crystal; space group; experiment; method; result
MnF3; P212121; -; r²SCAN+U; bulk elastic modulus 24 GPa
Sr₂SnI₃; P-3m1; -; r²SCAN+rVV10; first-step mass loss due to I release 18.8 %
D019 Fe3Ga; P63/mmc; Fe3Ga (Fm-3m): ordered moment 1.5 μB (for Fe, 298 K, site A); r2SCAN; "maximum on-site magnetic moment 2.61 Bohr magnetons; volume magnetization μ0M 1.76 T; modulus of the electron spin polarization P(EF) 22 %; energy gain of the FM state over the most stable alternative spin configuration 61 meV per magnetic atom"
Nb₄BiSe; P4mm; -; r2SCAN; cell volume per atom 21.1 Å³/atom